Compound & Symmetry & Case & Method & Remark & Result \\
\hline
In2TiO5 & Pnma & interstitial In & HSE06 & - & trap level E$_t$ − E$_v$ (3+/+) 3.50 eV; trap depth E$_c$ − E$_t$ (3+/+) 0.19 eV \\
Al$_4$SiO$_8$ & C2/m & N atom occupying an O lattice site (N$_{O}$), 4i position, fractional coordinates 0.36, 0, 0.54 & HSE06 & - & trap level E$_t$ − E$_v$ (0/−) 1.88 eV; trap depth E$_c$ − E$_t$ (0/−) 4.75 eV \\
AgZnPO$_4$ (silver zinc phosphate) & P2$_1$ & F atom occupying an O lattice site (F$_{O}$), site at 0.33 0.47 0.16, multiplicity 2, Wyckoff letter a & r2SCAN with HSE06 band edges & - & trap level E$_t$ − E$_v$ (+/−) 3.15 eV; trap depth E$_c$ − E$_t$ (+/−) 0.74 eV \\
Zr2N2Se & P63/mmc & N on Se's site & DD-RSH-CAM & - & trap level E$_t$ − E$_v$ (0/−) 0.01 eV; trap depth E$_c$ − E$_t$ (0/−) 1.19 eV \\
2H-tungsten diselenide & P6$_3$/mmc & Si at an interstitial site (Si$_{i}$) & r2SCAN+rVV10 with HSE06 band edges & further charges may be stable & trap level E$_t$ − E$_v$ (2+/0) 0.73 eV; trap depth E$_c$ − E$_t$ (2+/0) 0.77 eV; trap level E$_t$ − E$_v$ (0/−) 0.77 eV; trap depth E$_c$ − E$_t$ (0/−) 0.73 eV; trap level E$_t$ − E$_v$ (−/2−) 0.86 eV; trap depth E$_c$ − E$_t$ (−/2−) 0.64 eV \\
6H-SiC & P63mc & interstitial Si & HSE06 & further charges may be stable & trap level E$_t$ − E$_v$ (4+/2+) 1.23 eV; trap depth E$_c$ − E$_t$ (4+/2+) 1.69 eV \\
Y$_2$Mo$_3$O$_{12}$ (yttrium molybdate) & Pba2 & Cl atom occupying an O lattice site (Cl$_{O}$), crystallographic site 4c, frac. coords. [0.18, 0.37, 0.64] & r2SCAN with HSE06 band edges & - & trap level E$_t$ − E$_v$ (+/0) 4.06 eV; trap depth E$_c$ − E$_t$ (+/0) 0.97 eV \\
Sr$_2$GaAlSe$_5$ & Cmc2$_1$ & N atom occupying a Se lattice site (N$_{Se}$), site at 0 0.31 0.29, multiplicity 4, Wyckoff letter a & r2SCAN+rVV10 with HSE06 band edges & - & trap level E$_t$ − E$_v$ (2+/+) 0.06 eV; trap depth E$_c$ − E$_t$ (2+/+) 2.21 eV; trap level E$_t$ − E$_v$ (+/0) 0.66 eV; trap depth E$_c$ − E$_t$ (+/0) 1.61 eV; trap level E$_t$ − E$_v$ (0/−) 0.90 eV; trap depth E$_c$ − E$_t$ (0/−) 1.37 eV \\
t-lanthanum niobate & - & Eu atom occupying a La lattice site (Eu$_{La}$) & HSE06 & - & trap level E$_t$ − E$_v$ (0/−) 4.00 eV; trap depth E$_c$ − E$_t$ (0/−) 1.78 eV \\
stillwellite-type barium borophosphate & - & H at an interstitial site (H$_{i}$) & DD-RSH-CAM & - & trap level E$_t$ − E$_v$ (+/−) 5.95 eV; trap depth E$_c$ − E$_t$ (+/−) 4.03 eV \\
Ba$_2$BiInS$_5$ & Cmc2$_1$ & Co atom occupying an In lattice site (Co$_{In}$) & HSE06 & - & trap level E$_t$ − E$_v$ (0/−) 0.28 eV; trap depth E$_c$ − E$_t$ (0/−) 2.00 eV \\
Cu2ZnSnS4 & Pmn21 & Sn vacancy & HSE06 & further charges may be stable & trap level E$_t$ − E$_v$ (+/0) 0.24 eV; trap depth E$_c$ − E$_t$ (+/0) 0.98 eV; trap level E$_t$ − E$_v$ (0/−) 0.88 eV; trap depth E$_c$ − E$_t$ (0/−) 0.34 eV \\
gamma-Ca2SiO4 & Pnma & N on O's site, site 4c at 0.41 0.25 0.25 & HSE06 & - & trap level E$_t$ − E$_v$ (+/0) 1.08 eV; trap depth E$_c$ − E$_t$ (+/0) 4.86 eV; trap level E$_t$ − E$_v$ (0/−) 2.85 eV; trap depth E$_c$ − E$_t$ (0/−) 3.10 eV \\
Sc$_2$S$_3$ (scandium(III) sulfide) & C2/m & native Sc interstitial (Sc$_{i}$) & r2SCAN with HSE06 band edges & - & trap level E$_t$ − E$_v$ (3+/2+) 1.78 eV; trap depth E$_c$ − E$_t$ (3+/2+) 0.14 eV; trap level E$_t$ − E$_v$ (2+/+) 1.86 eV; trap depth E$_c$ − E$_t$ (2+/+) 0.06 eV; trap level E$_t$ − E$_v$ (+/0) 1.90 eV; trap depth E$_c$ − E$_t$ (+/0) 0.01 eV \\
wurtzite-derived Mg$_2$SbN$_3$ & - & Li atom occupying a Mg lattice site (Li$_{Mg}$) & r2SCAN with HSE06 band edges & further charges may be stable & trap level E$_t$ − E$_v$ (+/0) 0.84 eV; trap depth E$_c$ − E$_t$ (+/0) 1.86 eV; trap level E$_t$ − E$_v$ (0/−) 1.02 eV; trap depth E$_c$ − E$_t$ (0/−) 1.68 eV \\
ordered Sr$_{0.5}$Ca$_{0.5}$O & I4$_1$/amd & N atom occupying an O lattice site (N$_{O}$) & r2SCAN with HSE06 band edges & - & trap level E$_t$ − E$_v$ (3+/2+) 0.11 eV; trap depth E$_c$ − E$_t$ (3+/2+) 4.91 eV; trap level E$_t$ − E$_v$ (2+/+) 1.06 eV; trap depth E$_c$ − E$_t$ (2+/+) 3.96 eV; trap level E$_t$ − E$_v$ (+/0) 1.12 eV; trap depth E$_c$ − E$_t$ (+/0) 3.89 eV \\
YScSe$_3$ & C2/m & Zr atom occupying a Sc lattice site (Zr$_{Sc}$), site at 0 0 0, multiplicity 2, Wyckoff letter a & DD-RSH-CAM & - & trap level E$_t$ − E$_v$ (+/0) 1.59 eV; trap depth E$_c$ − E$_t$ (+/0) 0.12 eV \\
ordered Mg$_{0.125}$Cd$_{0.875}$Te & F$\bar{4}$3m & Al atom occupying a Mg lattice site (Al$_{Mg}$) & HSE06 & - & trap level E$_t$ − E$_v$ (+/0) 1.74 eV; trap depth E$_c$ − E$_t$ (+/0) 0.02 eV \\
CdInPSe & R3m & Cr atom occupying an In lattice site (Cr$_{In}$) & r2SCAN+rVV10 with HSE06 band edges & further charges may be stable & trap level E$_t$ − E$_v$ (+/0) 0.41 eV; trap depth E$_c$ − E$_t$ (+/0) 0.95 eV; trap level E$_t$ − E$_v$ (0/−) 1.27 eV; trap depth E$_c$ − E$_t$ (0/−) 0.09 eV \\
K$_5$Na$_3$Mo$_4$O$_{16}$ & P1 & native Na interstitial (Na$_{i}$) & HSE06 & further charges may be stable & trap level E$_t$ − E$_v$ (+/0) 5.08 eV; trap depth E$_c$ − E$_t$ (+/0) 0.80 eV \\
Zn3TeS2 & Cc & N on S's site, site 4a at 0.4 0.26 0.64 & r2SCAN with HSE06 band edges & - & trap level E$_t$ − E$_v$ (0/−) 0.07 eV; trap depth E$_c$ − E$_t$ (0/−) 2.50 eV \\
SrAgAsO$_4$ & Cmcm & Sr-on-Ag antisite defect (Sr$_{Ag}$) & r2SCAN with HSE06 band edges & - & trap level E$_t$ − E$_v$ (+/0) 3.07 eV; trap depth E$_c$ − E$_t$ (+/0) 0.06 eV \\
2H-aluminum nitride & - & N vacancy (V$_{N}$) & HSE06 & - & trap level E$_t$ − E$_v$ (0/−) 4.77 eV; trap depth E$_c$ − E$_t$ (0/−) 0.83 eV; trap level E$_t$ − E$_v$ (−/2−) 5.44 eV; trap depth E$_c$ − E$_t$ (−/2−) 0.16 eV \\
BiSnSbO6 & P312 & Bi vacancy & r2SCAN with HSE06 band edges & - & trap level E$_t$ − E$_v$ (2−/3−) 0.76 eV; trap depth E$_c$ − E$_t$ (2−/3−) 2.69 eV \\
AgScP$_2$Se$_6$ & P$\bar{3}$1c & As atom occupying a Se lattice site (As$_{Se}$) & HSE06 & - & trap level E$_t$ − E$_v$ (+/0) 0.14 eV; trap depth E$_c$ − E$_t$ (+/0) 2.24 eV; trap level E$_t$ − E$_v$ (0/−) 0.86 eV; trap depth E$_c$ − E$_t$ (0/−) 1.53 eV \\
K$_2$TiO$_3$ (potassium metatitanate) & Cmcm & O vacancy (V$_{O}$), 8e site (0.37, 0, 0) & r2SCAN with HSE06 band edges & further charges may be stable & trap level E$_t$ − E$_v$ (2+/+) 2.82 eV; trap depth E$_c$ − E$_t$ (2+/+) 2.37 eV; trap level E$_t$ − E$_v$ (+/0) 3.66 eV; trap depth E$_c$ − E$_t$ (+/0) 1.53 eV \\
akimotoite (magnesium metasilicate) & - & native Si interstitial (Si$_{i}$) & DD-RSH-CAM & - & trap level E$_t$ − E$_v$ (+/0) 7.74 eV; trap depth E$_c$ − E$_t$ (+/0) 2.47 eV; trap level E$_t$ − E$_v$ (0/2−) 8.36 eV; trap depth E$_c$ − E$_t$ (0/2−) 1.84 eV \\
BaZnF4 & Cmc21 & interstitial F & HSE06 & - & trap level E$_t$ − E$_v$ (0/−) 1.12 eV; trap depth E$_c$ − E$_t$ (0/−) 6.02 eV \\
LiBaAs & P-6m2 & C on As's site & r2SCAN+rVV10 with HSE06 band edges & - & trap level E$_t$ − E$_v$ (0/−) 0.89 eV; trap depth E$_c$ − E$_t$ (0/−) 0.34 eV \\
AlVO$_4$ (aluminium vanadate) & C2/m & Al-on-vanadium antisite defect (Al$_{V}$) & DD-RSH-CAM & further charges may be stable & trap level E$_t$ − E$_v$ (+/−) 2.41 eV; trap depth E$_c$ − E$_t$ (+/−) 2.66 eV; trap level E$_t$ − E$_v$ (−/2−) 3.51 eV; trap depth E$_c$ − E$_t$ (−/2−) 1.56 eV \\
alpha-quartz silica & P3$_2$21 & pair made of an Al atom occupying a Si lattice site and a Mg atom occupying a Si lattice site (Al$_{Si}$–Mg$_{Si}$) & HSE06 & Al_Si–Mg_Si(-3) may not be converged & trap level E$_t$ − E$_v$ (2−/3−) 4.92 eV; trap depth E$_c$ − E$_t$ (2−/3−) 2.86 eV \\
CdSe & P63mc & Se on Cd's site, site 2a at 0 0 0 & r2SCAN+rVV10 with HSE06 band edges & further charges may be stable & trap level E$_t$ − E$_v$ (2+/+) 0.16 eV; trap depth E$_c$ − E$_t$ (2+/+) 1.40 eV; trap level E$_t$ − E$_v$ (+/0) 0.50 eV; trap depth E$_c$ − E$_t$ (+/0) 1.06 eV; trap level E$_t$ − E$_v$ (0/2−) 1.53 eV; trap depth E$_c$ − E$_t$ (0/2−) 0.02 eV \\